| Formula | Symmetry | Case | Method | Result | lab value |
|---|---|---|---|---|---|
| high-temperature clinoenstatite (MgO3Si) | - | - | r2SCAN | r2SCAN phonon thermal conductivity in the a direction at 300 K from Boltzmann transport theory 6.98 W/(m K); r2SCAN lattice thermal conductivity κL in the b direction at 300 K from the phonon Boltzmann equation 6.26 W/(m K); lattice thermal conductivity along the c axis at 300 K (BTE, r2SCAN) 11.72 W/(m K); r2SCAN BTE mean free path Λ50 at 50% thermal conductivity accumulation at 300 K 37.4 nm; mean κ_lat at 300 K with no phonon–isotope scattering (r2SCAN phonon BTE) 8.49 W/(m K); four-phonon scattering rate of heat-carrying phonons normalized to their total rate at 300 K (Boltzmann equation, r2SCAN functional) 6.4 % | MgO3Si (enstatite, Pbca): thermal conductivity 4.34 W/(m K) (293 K), thermal conductivity 4.5 W/(m K) (298 K, average of literature measurements, mostly 20-35 C) |
| InAl2P3 | Imm2 | - | r²SCANh, of the electrons alone, at long wavelengths | refractive index anisotropy (Δn) 0.019; index of refraction 2.771 | - |
| (1 3 1) Dy6IrSe5 surface | C2/m, #12 | - | r2SCAN | surface energy γ 0.77 J/m^2 | - |
| CoF6Ru | R-3, #148 | - | r2SCAN | E_form -2.10 eV per atom | - |
| AsCaRb | P4/nmm, #129 | - | r²SCAN+rVV10 | maximum directional lattice thermal conductivity at 300 K from the Boltzmann transport equation with r2SCAN 2.23 W/(m K) | - |
| K2NaInSb2 | Cmce | - | r²SCAN+rVV10 | magnetic moment per atom 0.00 Bohr magnetons per atom | - |
| Ir2PY | I41/amd, #141 | - | r2SCAN | shear modulus of elasticity 79 GPa; E 208 GPa | - |
| chalcopyrite AlCuTe2 | - | temperature: 600, carriers: electrons, doping: 19 | r2SCAN | n-type power factor anisotropy at 600 K (AMSET, best-axis peak over worst-axis value at the same doping) 1.4; maximum n-type thermoelectric figure of merit at 600 K for an assumed κL 1.24; deformation potential constant E1 for electrons 2.5 eV; electronic contribution to the dielectric constant as entered in AMSET 8.6 | - |